BaMg<sub>2</sub> (#227); r2SCAN; shear modulus: 11.2 GPa; Young's modulus: 28.9 GPa; Poisson ratio: 0.29; density: 3.00 g/cm³; hydrostatic bulk modulus: 22.8 GPa; universal anisotropy index: 0.03